Simulation summary

## Zn$_{5}$S$_{3}$Te$_{2}$ in R3m, P on the S site (site 3 of 3), 1 out of 12
PBEsol results
remark: doubtful: the moment doesn't fit the electron count, so bands are partly filled on this k-mesh
net spin moment of the cell: 0.536 μB
largest spin moment on one atom: 0.048 μB

## CaNi4O8 in R-3m, Fe substituting for Ni (site 1 of 2), 1 in 8
r²SCAN results
net spin moment of the cell: 7.974 μB
largest spin moment on one atom: 4.056 μB

## Na$_{4}$CoO$_{4}$ in P-1, neutral vacancy on the Na sublattice (site 1 of 4), calculated in a cell of 36 atoms
r²SCAN results
remark: not the ground state
net spin moment of the cell: 19 μB
largest spin moment on one atom: 3.063 μB

## In$_{5}$AlP$_{4}$Sb$_{2}$ in Pmm2, neutral Sb-on-In antisite defect (next to 3 P and 1 Sb), calculated in a cell of 24 atoms
PBEsol results
remark: doubtful
net spin moment of the cell: 0.211 μB
largest spin moment on one atom: 0.036 μB

## layered lithium niobite, Mn on the Li site, doped with 12.5% manganese
r²SCAN results
net spin moment of the cell: 4.002 μB
largest spin moment on one atom: 4.224 μB

## CaPS$_{3}$, Ge on the P site in a sheet, 1 out of 6
HSE06 results
net spin moment of the cell: 1 μB

## Sc$_{2}$CrSbO$_{8}$ in Cmmm, neutral Li interstitial, calculated in a cell of 24 atoms
r²SCAN+rVV10 results
net spin moment of the cell: 3 μB
largest spin moment on one atom: 1.423 μB

## calcium fluorosilicate in Fm-3m, neutral vacancy on the Ca sublattice, calculated in a cell of 32 atoms
r²SCAN results
net spin moment of the cell: 2 μB
largest spin moment on one atom: 0.205 μB

## BaNiSe$_{2}$O$_{8}$ in R-3, P on the O site (3-fold site), 1 out of 32
r²SCAN+rVV10 results
net spin moment of the cell: 7 μB
largest spin moment on one atom: 1.704 μB

## AgGaSe2O8 in C2/m, V substituting for Se, 1 in 8
PBEsol results
net spin moment of the cell: 1 μB
largest spin moment on one atom: 0.189 μB

## ScCr$_{2}$AlO$_{6}$ in R3, neutral Li interstitial, calculated in a cell of 40 atoms
PBEsol results
net spin moment of the cell: 23 μB
largest spin moment on one atom: 2.478 μB

## antiperovskite Ti$_{3}$InN, Cl on the N site, doped with 11.1% chlorine
r²SCAN results
remark: doubtful: the moment doesn't fit the electron count, so bands are partly filled on this k-mesh
net spin moment of the cell: 15.56 μB
largest spin moment on one atom: 0.432 μB

## Gd$_{3}$InO$_{6}$ in Cmc2$_{1}$, Sn on the In site, 1 out of 4
HISS results
remark: doubtful
net spin moment of the cell: 85 μB

## InGaAlP3 in P1, neutral P interstitial, 24-atom cell
TASK results
remark: doubtful: the moment doesn't fit the electron count, so bands are partly filled on this k-mesh
net spin moment of the cell: 0.806 μB
largest spin moment on one atom: 0.130 μB

## tetragonal barium tungstate, Na on the Ba site, 1 out of 8
PBEsol results
net spin moment of the cell: 0.953 μB
largest spin moment on one atom: 0.056 μB

## rutile (titania), Br on the O site, doped with 3.12% bromine
PBEsol results
remark: doubtful: the moment doesn't fit the electron count, so bands are partly filled on this k-mesh
net spin moment of the cell: 0.786 μB
largest spin moment on one atom: 0.088 μB

## indium vanadate-I, Ge on the vanadium site (site 1 of 2), 1 out of 4
PBEsol+SOC results
net spin moment of the cell: 0.999 μB
largest spin moment on one atom: 0.327 μB
largest orbital moment on one atom, in size: 0.004 μB

## MnFe$_{3}$PdNi in Pm, Au on the Pd site, 1 out of 6
HSE06 results
remark: doubtful: a reported test of magnetic order or of stability may not show what is said of it
net spin moment of the cell: 86.63 μB
largest spin moment on one atom: 3.936 μB

## GeBi$_{2}$Te$_{4}$ in R-3m, Nb on the Bi site, 1 out of 8
vdW-DF-C09 results
net spin moment of the cell: 2 μB
largest spin moment on one atom: 1.551 μB

## YCd$_{2}$SbO$_{6}$ in R3, neutral vacancy on the Sb sublattice, calculated in a cell of 40 atoms
TM results
net spin moment of the cell: 5 μB
largest spin moment on one atom: 0.604 μB

## CaTi2O4-type magnesium chromite, neutral vacancy on the O sublattice (next to 4 Cr), calculated in a cell of 42 atoms
r²SCAN+rVV10 results
remark: not the ground state
net spin moment of the cell: 36 μB
largest spin moment on one atom: 2.548 μB

## tribarium silicate in I4/mcm, Mg on the Si site, 1 out of 4
rMS-RPBEl results
net spin moment of the cell: 2.002 μB
largest spin moment on one atom: 0.213 μB

## Y3Sc2InN6 in P-3m1, neutral Y vacancy (site 1 of 2), 48-atom cell
OFR2 results
remark: doubtful: the moment doesn't fit the electron count, so bands are partly filled on this k-mesh
net spin moment of the cell: 1.956 μB
largest spin moment on one atom: 0.219 μB

## Cd$_{6}$SSe$_{2}$Te$_{3}$ in Cm, Sb on the Te site (site 2 of 3), doped with 16.7% antimony
r²SCAN results
remark: doubtful
net spin moment of the cell: 0.333 μB
largest spin moment on one atom: 0.097 μB